Computed values

[r2SCAN+rVV10] a-C-H (50 at.% H, balance C, density 1.738 g/cm³) (remark: a learned potential made the glass): Young's modulus = 102 GPa, mean coordination = 3.50, mean bond length = 1.488 Å, formation energy = 0.0744 eV/atom, pressure = 8.1 GPa
[r2SCAN+rVV10] amorphous Zr61Al31Hf8 oxide (remark: a learned potential made the glass): density = 5.284 g/cm³, Young's modulus = 146 GPa, mean coordination of the cations = 5.99, mean bond length = 2.052 Å, formation energy = -3.54 eV/atom
[r2SCAN with HSE06's shift] a-As₃₉S₁₉Se₄₂ (remark: a learned potential made the glass; this method failed a lab check: Tauc gap, between like materials): calculated Tauc gap = 1.72 eV
[DFT (r2SCAN)] a-In₀.₈₈Si₀.₁₂O₁.₅₆ (remark: a learned potential made the glass): static dielectric constant = 14.5
[r2SCAN with HSE06's shift] a-In₀.₅Mg₀.₃Zn₀.₂O₁.₂₅ (remark: a learned potential made the glass): refractive index at 633 nm = 2.025
[r2SCAN+rVV10] a-La₀.₅₁Ta₀.₄₉O₁.₉₉ (remark: a learned potential made the glass): density = 7.200 g/cm³, Young's modulus = 83.8 GPa, mean coordination of the cations = 6.56, mean bond length = 2.278 Å, formation energy = -3.46 eV/atom
[r2SCAN with HSE06's shift] amorphous Si74H26 at 2.096 g/cm³ (remark: a learned potential made the glass; this method failed a lab check: refractive index): refractive index at 633 nm = 3.601
[r2SCAN+rVV10] amorphous Al34Ca34Si32 oxynitride with 31% N (remark: a learned potential made the glass): density = 2.895 g/cm³, Young's modulus = 112 GPa, mean coordination of the cations = 4.64, mean bond length = 2.031 Å, formation energy = -2.59 eV/atom
[r2SCAN+rVV10] a-C₀.₇₆H₀.₂₄ (density 2.705 g/cm³) (remark: a learned potential made the glass): Young's modulus = 488 GPa, mean coordination = 3.60, mean bond length = 1.500 Å, formation energy = 0.391 eV/atom, pressure = 19 GPa
[r2SCAN+rVV10] amorphous Bi65Ti35 oxide (remark: a learned potential made the glass): density = 7.477 g/cm³, Young's modulus = 67.2 GPa, mean coordination of the cations = 5.57, mean bond length = 2.192 Å, formation energy = -2.12 eV/atom
[DFT (r2SCAN)] a-La₀.₇₅Al₀.₂₅OxNy (N/(N+O) = 0.47) (remark: a learned potential made the glass): static dielectric constant = 26.3
[r2SCAN+rVV10] a-La₀.₅₁Ti₀.₂₇Al₀.₂₂O₁.₆₃₅ (remark: a learned potential made the glass): density = 5.172 g/cm³, Young's modulus = 95.2 GPa, mean coordination of the cations = 6.03, mean bond length = 2.255 Å, formation energy = -3.56 eV/atom
[r2SCAN+rVV10] a-Ge₂₀Sb₁₅Se₂₈Te₃₇ (remark: a learned potential made the glass): density = 5.177 g/cm³, Young's modulus = 18.1 GPa, mean coordination = 2.61, mean bond length = 2.625 Å, formation energy = -0.0643 eV/atom
[DFT (r2SCAN)] a-Zn₀.₅₇Ge₀.₂₆Al₀.₁₇O₁.₃₄₅ (remark: a learned potential made the glass): static dielectric constant = 10.5
[r2SCAN with HSE06's shift] amorphous Ge6Sb6Se88 (remark: a learned potential made the glass; this method failed a lab check: Tauc gap, between like materials): calculated Tauc gap = 1.37 eV
[r2SCAN with HSE06's shift] amorphous Ge37As21Se42 (remark: a learned potential made the glass; this method failed a lab check: Tauc gap, between like materials): calculated Tauc gap = 0.952 eV
[r2SCAN with HSE06's shift] a-Sn₀.₆₈In₀.₁₈Zn₀.₁₄O₁.₇₇ (remark: a learned potential made the glass): refractive index at 633 nm = 2.091
[r2SCAN with HSE06's shift] a-Hf₀.₇La₀.₂₃Al₀.₀₇OxNy (N/(N+O) = 0.43) (remark: a learned potential made the glass): calculated Tauc gap = 3.28 eV, refractive index at 633 nm = 2.356
[DFT (r2SCAN)] amorphous In38Zn36Ga26 oxide (remark: a learned potential made the glass): static dielectric constant = 13.9
[DFT (r2SCAN)] a-In₀.₄Zn₀.₃₉Sn₀.₂₁O₁.₄₁ (remark: a learned potential made the glass): static dielectric constant = 15.5
[DFT (r2SCAN)] a-Al₀.₇₆La₀.₁₆Ti₀.₀₈O₁.₅₄ (remark: a learned potential made the glass): static dielectric constant = 12.6
[r2SCAN+rVV10] a-Ge₂₇Sb₂₄Se₄₉ (remark: a learned potential made the glass): density = 5.016 g/cm³, Young's modulus = 26.0 GPa, mean coordination = 2.85, mean bond length = 2.558 Å, formation energy = -0.115 eV/atom
[r2SCAN+rVV10] amorphous Ga13Sb9Se78 (remark: a learned potential made the glass): density = 4.633 g/cm³, Young's modulus = 18.6 GPa, mean bond length = 2.456 Å, formation energy = -0.184 eV/atom
[r2SCAN with HSE06's shift] a-Zr₀.₅₈Ta₀.₃Si₀.₁₂O₂.₁₅ (remark: a learned potential made the glass): calculated Tauc gap = 4.92 eV, refractive index at 633 nm = 2.107